Calculated properties

[transition-state theory on rev-vdW-DF2//r²SCAN+rVV10] methylated amorphous SiO2 (a model of SiOCH), with 2.8 Si-CH3 and 1.4 OH per nm², carrying the product of O-H* + MoCp2H2 → O-MoH2(C5H5)* + CpH, reaction MoH2(C5H5)* + H2 → MoH3(C5H5)* + H* (with that H on an atom that held the fragment), in-plane cell area 1.45 nm², pressure of the gas 10 Pa (remark: not checked against measurements; one patch of a glass that a learned potential made; the slab may have a lower form; with estimated vibrations): Arrhenius activation energy of the reaction from the adsorbed state at 250 °C = 1.45 eV, log k (base 10, k in s⁻¹) for the surface reaction from the adsorbed state at 250 °C = -0.7, log10 of the gross forward rate per site in s⁻¹ at 250 °C, not corrected for the reverse reaction = -10.2
[transition-state theory on r²SCAN+rVV10] clean Cu(111), reaction [C4H3S]* + Ru(tmm)(CO)3 → [C4H3S]Ru(tmm)(CO)2* + CO (Ru(tmm)(CO)3 = tricarbonyl(trimethylenemethane)ruthenium) at a full inhibitor layer of thiophene (bound by thiophene → C4H3S* + ½ H2; 4.7 per nm²), in-plane cell area 1.48 nm², pressure of the gas 10 Pa (remark: not checked against measurements; a higher saddle may lie on the way; from a constrained structure, not a true saddle; other bonds change too; the constraint may raise the top; with estimated vibrations): Arrhenius activation energy of the reaction from the adsorbed state at 250 °C = 2.25 eV, log10 of the first-order pre-exponential factor for reaction of the adsorbed species in s⁻¹ at 250 °C = 12.6, log k (base 10, k in s⁻¹) for the surface reaction from the adsorbed state at 250 °C = -9.1, base-10 logarithm of the reactive sticking coefficient, 250 °C = -22.0
[transition-state theory on ωB97M-V//r²SCAN+rVV10] non-crystalline Al2O3 with 7.2 surface OH groups per square nanometer, reaction O-H* + AlMe2(OiPr) → O-AlMe2* + iPrOH (AlMe2(OiPr) = isopropoxodimethylaluminium) at a full inhibitor layer of (dimethylamino)trimethylsilane (bound by SiMe3(NMe2) + H* → SiC3H9* + C2H7N; 2.7 per nm²), in-plane cell area 1.11 nm², pressure of the gas 10 Pa (remark: not checked against measurements; one patch of a glass that a learned potential made; the slab has a lower form; the top may be a constrained point on the way into the layer; with estimated vibrations): Arrhenius activation energy of the reaction from the adsorbed state at 250 °C = 1.09 eV, log k (base 10, k in s⁻¹) for the surface reaction from the adsorbed state at 250 °C = 2.5, lg(k_rev/s⁻¹), T = 250 °C = 1.9, base-10 logarithm of the reactive sticking coefficient, 250 °C = -5.6
[transition-state theory on r²SCAN+rVV10] amorphous MoO3 with 4.1 OH per nm² (a model of molybdenum's native oxide), reaction O-H* + Ru(tmm)(CO)3 → O-Ru(CO)3(tmm·H)* (Ru(tmm)(CO)3 = tricarbonyl(trimethylenemethane)ruthenium) at a full inhibitor layer of ethanol (bound by EtOH + OH* → C2H5O* + H2O; 3.4 per nm²), 1.46 nm² cell, gas at 10 Pa (remark: not checked against measurements; from a constrained structure, not a true saddle; one patch of a glass that a learned potential made; with estimated vibrations): Arrhenius activation energy of the reaction from the adsorbed state at 250 °C = 0.68 eV, log10 of the first-order pre-exponential factor for reaction of the adsorbed species in s⁻¹ at 250 °C = 13.2, log k (base 10, k in s⁻¹) for the surface reaction from the adsorbed state at 250 °C = 6.6, lg(k_rev/s⁻¹), T = 250 °C = 1.9, log10 of the gross forward rate per site in s⁻¹ at 250 °C, not corrected for the reverse reaction = -1.0
[transition-state theory on optB88-vdW//r²SCAN+rVV10] clean W(110), reaction [C8H18O3P]H* + Hf(NMe2)4 → [C8H18O3P]Hf(NMe2)3* + HNMe2 (Hf(NMe2)4 = tetrakis(dimethylamido)hafnium) at a full inhibitor layer of octylphosphonic acid (bound by OctPO3H2 → PC8H18O3* + ½ H2; 5.4 per nm²), in-plane cell area 1.48 nm², pressure of the gas 10 Pa (remark: not checked against measurements; from a constrained structure, not a true saddle; with estimated vibrations): Arrhenius activation energy of the reaction from the adsorbed state at 250 °C = 9.03 eV, log k (base 10, k in s⁻¹) for the surface reaction from the adsorbed state at 250 °C = -78.4, base-10 logarithm of the reactive sticking coefficient, 250 °C = -90.6
[transition-state theory on HSE06-D3(BJ)//r²SCAN+rVV10] non-crystalline HfO2 with 6.7 surface OH groups per square nanometer, reaction [C2H2N3]* + HfCl4 → Cl* + [C2H2N3]HfCl3* at a full inhibitor layer of 1,2,4-triazole (bound by triazole + OH* → C2H2N3* + H2O; 4.2 per nm²), in-plane cell area 1.19 nm², pressure of the gas 10 Pa (remark: not checked against measurements; from a constrained structure, not a true saddle; one patch of a glass that a learned potential made; with estimated vibrations): Arrhenius activation energy of the reaction from the adsorbed state at 250 °C = 0.35 eV, log k (base 10, k in s⁻¹) for the surface reaction from the adsorbed state at 250 °C = 9.7, lg(k_rev/s⁻¹), T = 250 °C = 9.0, log10 of the gross forward rate per site in s⁻¹ at 250 °C, not corrected for the reverse reaction = 4.1
[transition-state theory on HSE06-D3(BJ)//r²SCAN+rVV10] amorphous WO3 slab with a surface OH density of 4.1 per nm², modeling the native oxide on tungsten, reaction O-H* + MoCl5 → O-MoCl4* + HCl at a full inhibitor layer of trimethoxy(propyl)silane (bound by Si(nPr)(OMe)3 + H* → SiC5H13O2* + CH4O; 2.0 per nm²), less one molecule per cell,, in-plane cell area 1.46 nm², pressure of the gas 10 Pa (remark: not checked against measurements; from a constrained structure, not a true saddle; its electronic state is in doubt; one patch of a glass that a learned potential made; with estimated vibrations): Arrhenius activation energy of the reaction from the adsorbed state at 400 °C = 1.00 eV, log k (base 10, k in s⁻¹) for the surface reaction from the adsorbed state at 400 °C = 5.7, base-10 logarithm of the reactive sticking coefficient, 400 °C = -4.3
[transition-state theory on HSE06-D3(BJ)//r²SCAN+rVV10] Cu2O(100) with 5.6 bridging OH per nm² (a model of copper's native oxide), carrying the product of O-H* + Ru(EtCp)(dmpd) → O-Ru(EtCp)* + Hdmpd, reaction Ru(EtCp)* + H2 → RuH* + EtCpH, in-plane cell area 1.43 nm², pressure of the gas 10 Pa (remark: not checked against measurements; a spin crossing wasn't calculated; its electronic state is in doubt; the precursor's own reaction is doubtful): Arrhenius activation energy of the reaction from the adsorbed state at 250 °C = 1.32 eV, log k (base 10, k in s⁻¹) for the surface reaction from the adsorbed state at 250 °C = -2.3, lg(k_rev/s⁻¹), T = 250 °C = 3.7, log10 of the gross forward rate per site in s⁻¹ at 250 °C, not corrected for the reverse reaction = -9.8